First-principles data

(10-10)-oriented Ti2Si surface in P6_3/mmc, No. 194, 11.4 Å thick film by HSEsol (remark: doubtful: it includes the strain energy of another functional's geometry) -> surface energy 2.78 J/m2
(11-20)-oriented AgNi2Co3 surface in P-6m2, No. 187, 5.1 Å thick film by HSE06 (remark: doubtful: it includes the strain energy of another functional's geometry) -> surface energy 1.32 J/m2
PbCdSnS3 in P3m1, (11-20) surface, 6.0 Å film by PET-OMat-S (machine-learned potential) -> surface energy 0.33 J/m2
CaAg2Zn2 in I4/mmm, (100) surface, 4.2 Å film by PBEsol -> surface energy 0.92 J/m2
(010)-oriented CoPuC2 surface in Amm2, No. 38, 11.2 Å thick film by rVV10 (remark: doubtful) -> surface energy 2.30 J/m2
(10-10)-oriented NbHg2F6 surface in P-31m, No. 162, 17.3 Å thick film by r²SCAN+D3(BJ)-ATM -> surface energy 0.30 J/m2
(001)-oriented Zn2Sr5 surface in C2/c, No. 15, 8.1 Å thick film by PBEsol -> surface energy 0.48 J/m2
(001)-oriented Ga4SiO8 surface in C2/m, No. 12, 7.5 Å thick film by MACE-MPA-0 (machine-learned potential) -> surface energy 1.10 J/m2
(001)-oriented SnPt4 surface in Imma, No. 74, 7.3 Å thick film by r²SCAN+SOC (remark: doubtful: it includes the strain energy of another functional's geometry) -> surface energy 1.75 J/m2
(001)-oriented IrLaCa2 surface in Pnma, No. 62, 9.8 Å thick film by HSE06 (remark: doubtful: it includes the strain energy of another functional's geometry) -> surface energy 0.77 J/m2
MnB in Cmcm, (001) surface, 4.4 Å film by HSE06 (remark: doubtful: it includes the strain energy of another functional's geometry) -> surface energy 2.59 J/m2
(100)-oriented Fe4LuGe2 surface in P4_2/mnm, No. 136, 3.5 Å thick film by HSE12 (remark: doubtful: it includes the strain energy of another functional's geometry) -> surface energy 1.59 J/m2
(100)-oriented CsGeTaS5 surface in P-1, No. 2, 13.2 Å thick film by LDA (remark: doubtful: it includes the strain energy of another functional's geometry) -> surface energy 0.33 J/m2
(11-20)-oriented CoTi3S6 surface in R-3, No. 148, 11.5 Å thick film by SevenNet-0 (machine-learned potential) -> surface energy 0.51 J/m2
(10-11)-oriented Co6W7 surface in R-3m, No. 166, 4.1 Å thick film by MACE-MPA-0 (machine-learned potential) -> surface energy 3.13 J/m2
(010)-oriented RhMg2Ca surface in Pnma, No. 62, 11.7 Å thick film by PET-MAD-S 1.6 (machine-learned potential) -> surface energy 0.87 J/m2
MgY4In3 in I4/mmm, (100) surface, 10.5 Å film by HSE06 (remark: doubtful: it includes the strain energy of another functional's geometry) -> surface energy 0.99 J/m2
(100)-oriented Ga2PtLa surface in Cmcm, No. 63, 8.7 Å thick film by MACE-MPA-0 (machine-learned potential) -> surface energy 0.98 J/m2
(100)-oriented Cd5S2Se3 surface in Imm2, No. 44, 6.3 Å thick film by BEEF-vdW (remark: doubtful: it includes the strain energy of another functional's geometry) -> surface energy 0.38 J/m2
ScPdCuSn in F-43m, (110) surface, 9.1 Å film by vdW-DF-cx (remark: doubtful: it includes the strain energy of another functional's geometry) -> surface energy 1.45 J/m2
(11-20)-oriented ZnKP surface in P6_3/mmc, No. 194, 4.0 Å thick film by rVV10 -> surface energy 0.56 J/m2
(110)-oriented Mn4CrNb5 surface in P4/mmm, No. 123, 8.6 Å thick film by HSE06 (remark: doubtful: it includes the strain energy of another functional's geometry) -> surface energy 1.33 J/m2
(010)-oriented AlY4Cl5 surface in C2/m, No. 12, 3.7 Å thick film by AM05 (remark: doubtful: it includes the strain energy of another functional's geometry) -> surface energy 0.59 J/m2
CaZn2GaAl in Imm2, (100) surface, 6.1 Å film by PBEsol -> surface energy 1.17 J/m2